Simulation summary

At the r2SCAN + SOC level, orthorhombic CsRbAs2P (Fmmm, no. 69) shows a VB spin splitting of 0.00 meV, a linear spin-splitting coefficient for holes of 0.00 eV Å, a spin splitting ΔCB of 0.00 meV and a coefficient α of the linear-in-k spin splitting in the conduction band of 0.00 eV Å.